Compound  System  Functional  Remark  Result
interfacial N dangling bond backed by three Ga, with F added, in SiO2 on the polar faces of GaN  1.1 Å into the GaN from interface 2, the N face, (000-1), of GaN against SiO2  r2SCAN  one site in one model; one charge is only metastable; a lower structure may be missing; a nearby site is lower; a lower state of another sort isn't counted; the carrier is trapped on other atoms nearby; the same calculation in HSE06 missed its lab check  ε(+1/0) − E_VBM, GaN -0.14 eV
N-Si2Ga dangling bond near the polar GaN/Si3N4 interfaces  1.3 Å into the amorphous Si3N4 from interface 1, the Ga face, (0001), of GaN against Si3N4  TASK  one site in one model; one charge is only metastable; the glass itself may hold the carrier; the carrier is trapped on other atoms nearby; the same calculation in HSE06 missed its lab check  ε(0/-1) − E_VBM, GaN 0.44 eV
O interstitial near the Al2O3/GaN(0001) interface  2.9 Å into the amorphous Al2O3 from interface 2, the N face, (000-1), of GaN against Al2O3, bonded to 2 Al + 1 O at charge 0, bonded to 4 Al at charge -2  TASK  one site in one model; its depth differs with its charge; the same calculation in HSE06 missed its lab check  ε(0/-2) − E_VBM, GaN 0.09 eV
N-vacancy defect near the interface between Al2SiO5 and GaN(0001)  1.5 Å into the GaN from interface 1, the Ga face, (0001), of GaN against Al2SiO5, at a site bonded to 4 Ga  r2SCAN  one site in one model; a metastable level in HSE06; the same calculation in HSE06 missed its lab check  ε(0/-1) − E_VBM, GaN 2.19 eV